| compound | system | functional | remark | result |
|---|---|---|---|---|
| bare Cu(111) slab | reaction [C4H9O3P]H* + RuO4 → [C4H9O3P]ORuO2(OH)* at a full inhibitor layer of butylphosphonic acid (bound by BuPO3H2 → PC4H10O3* + ½ H2; 5.4 per nm²), simulation cell cross-section 1.48 nm² | r2SCAN+rVV10 | not checked against measurements | ΔE_TS (vs. separated reactants) 0.53 eV; energy of the adsorbed products relative to the separated reactants -1.59 eV |
| OH-terminated amorphous SiO₂ (4.1 OH nm⁻²) | reaction O-H* + AlMe2(OiPr) → O-AlMe2* + iPrOH (AlMe2(OiPr) = isopropoxodimethylaluminium) at a full inhibitor layer of bis(dimethylamino)dimethylsilane (bound by SiMe2(NMe2)2 + H* → SiC4H12N* + C2H7N; 2.1 per nm²), simulation cell cross-section 1.45 nm² | rev-vdW-DF2//r2SCAN+rVV10 | not checked against measurements; one patch of a glass that a learned potential made; the slab has a lower form; the top may be a constrained point on the way into the layer | ΔE_TS (vs. separated reactants) -0.57 eV |
| bare TiN(100) | reaction MoF6 → MoF5* + F* at a full inhibitor layer of acetylacetone (enol) (bound by Hacac → C5H7O2* + ½ H2; 3.4 per nm²), less one molecule per cell,, 1.78 nm² cell | rev-vdW-DF2//r2SCAN+rVV10 | not checked against measurements; its electronic state is in doubt; other bonds change too | ΔE_TS (vs. separated reactants) -3.09 eV; barrier height measured from the adsorbed state 0.12 eV; E_TS(inhibited) − E_TS(uninhibited), each at its best site 0.53 eV |
| hydroxylated m-ZrO₂(1̄11) surface (4.5 bridging OH/nm²) | reaction Zr(NMe2)4 → Zr(NMe2)3* + NMe2* (with further changes of bonds; Zr(NMe2)4 = tetrakis(dimethylamido)zirconium), simulation cell cross-section 1.33 nm² | ωB97M-V//r2SCAN+rVV10 | r2SCAN+rVV10 missed its lab check on barriers; a lower path may exist | ΔE_TS (vs. separated reactants) -1.89 eV |
| OH-terminated amorphous TiO₂ (4.1 OH nm⁻²) | reaction O-[C4H12NSi]* + MoCl5 → O-MoCl4* + [C4H12NSi]Cl* at a full inhibitor layer of bis(dimethylamino)dimethylsilane (bound by SiMe2(NMe2)2 + H* → SiC4H12N* + C2H7N; 2.0 per nm²), simulation cell cross-section 1.46 nm² | optB88-vdW//r2SCAN+rVV10 | not checked against measurements; one patch of a glass that a learned potential made | ΔE_TS (vs. separated reactants) 0.05 eV; energy of the adsorbed products relative to the separated reactants -0.92 eV |
| native cobalt oxide, modelled as wurtzite CoO(0001) with 5.7 bridging OH/nm² | reaction [C2H3O2]* + HfCl4 → Cl* + [C2H3O2]HfCl3* at a full inhibitor layer of acetic acid (bound by AcOH + OH* → C2H3O2* + H2O; 5.7 per nm²), less one molecule per cell,, simulation cell cross-section 1.40 nm² | optB88-vdW//r2SCAN+rVV10 | not checked against measurements; from a constrained structure, not a true saddle; the constraint may raise the top; this method nearly closes the oxide's gap | ΔE_TS (vs. separated reactants) -0.14 eV; barrier height measured from the adsorbed state 1.92 eV |
| silicon oxycarbide (amorphous, 9 at% C, 0 at% H, model formula Si₄₂C₁₀O₆₄) | reaction Si-O + H2 → Si-H + H-O of one molecule with one Si-O bond, single reaction site picked for a low TS: breaking bond 1.67 Å, first shell of attacked Si 4 O, first shell of leaving O 2 Si, angle at leaving atom 158° | r2SCAN+rVV10 | barely checked against measurements; the glass is a bond-switching model; probably about 0.2 eV too low, to judge by coupled cluster on molecules | transition-state energy relative to the gas-phase molecule and pristine glass 1.50 eV; energy barrier relative to the most stable pre-reaction complex at the bond 1.59 eV |
| bare W(110) | reaction Mo(NMe2)4 → Mo(NMe2)3* + NMe2* (Mo(NMe2)4 = tetrakis(dimethylamido)molybdenum) at a full inhibitor layer of aniline (bound by aniline → C6H6N* + ½ H2; 2.0 per nm²), 1.48 nm² cell | rev-vdW-DF2//r2SCAN+rVV10 | not checked against measurements; its electronic state is in doubt | ΔE_TS (vs. separated reactants) 1.29 eV; barrier height measured from the adsorbed state 2.12 eV; E_TS(inhibited) − E_TS(uninhibited), each at its best site 5.53 eV |